First-principles data

According to r2SCAN+rVV10, a (221̄)-oriented surface of monoclinic C₁₀H₁₀Cl₄MnN₂ in C2/c (top layer H (out of HCl), then a half layer of H, Cl (out of HCl) and CH) has a local magnetic moment of the topmost Mn atoms of 4.32 μ_B.